We ran PET-OMat-S (machine-learned potential) on Co5 S6 Ti1 [P-31m, no. 162] and found that its Debye temperature from elastic wave velocities is 358.5 K.
We ran r2SCAN meta-GGA on Cd1 Ga1 Ni2 [P4/mmm, no. 123] and found that its resistivity ρ at 300 K is 8.6 micro-ohm cm.
When D019 WIr3 [P63/mmc] is calculated with AM05 (remark: doubtful), the density of states within about 0.2 eV of the Fermi energy is 0.504 states/eV per atom.
We ran r2SCAN meta-GGA on Pd1 Pt1 Sb2 [P-3m1, no. 164] and found that its ρ<sub>ph</sub>(300 K) in the ab plane is 17.52 micro-ohm cm, its phonon-limited electrical resistivity ρ<sub>c</sub> at 300 K is 23.05 micro-ohm cm, its e-ph coupling constant is 0.675 and its average distance an electron travels between collisions at 300 K is 6.539 nm.